| compound | space group | system | functional | remark | result |
|---|---|---|---|---|---|
| aluminum arsenide | F$\bar{4}$3m, cubic | pure shear stress on the (001) plane in the [110] direction | DFT-r2SCAN | - | shear stress (true) at 21% applied shear strain 10.8 GPa; shear stress (true) at 24.5% applied shear strain 12.0 GPa; shear stress (true) at 28% applied shear strain 12.9 GPa; shear stress (true) at 31.5% applied shear strain 13.3 GPa; shear stress (true) at 35% applied shear strain 13.3 GPa; shear stress (true) at 38.5% applied shear strain 11.5 GPa |
| Ti2AlN | P63/mmc | MAX-phase structure, in shear on (0001) along [2-1-10], other stresses relaxed | RPBE | - | shear stress (true) at 15.2% applied shear strain 12.6 GPa; shear stress (true) at 17.5% applied shear strain 12.1 GPa |
| indium phosphide | F$\bar{4}$3m, cubic | periodically ordered alloy containing 1 Sn_In per 8 In lattice sites, charge-neutral In$_7$SnP$_8$ cell with F$\bar{4}$3m symmetry, sheared on the (111) plane in the [11$\bar{2}$] direction, remaining stresses relaxed to zero | RPBE | - | shear stress (true) at 21% applied shear strain 2.61 GPa; shear stress (true) at 24.5% applied shear strain 2.85 GPa; shear stress (true) at 28% applied shear strain 3.04 GPa; shear stress (true) at 31.5% applied shear strain 3.19 GPa; shear stress (true) at 35% applied shear strain 3.29 GPa; shear stress (true) at 38.5% applied shear strain 3.35 GPa |
| niobium nitride | Fm$\bar{3}$m, cubic | pure shear stress on the (111) plane in the [$\bar{1}$$\bar{1}$2] direction | DFT-PBEsol | in r2SCAN the structure is unstable, or nearly so, even before it's strained | shear stress (true) at 35% applied shear strain 24.6 GPa |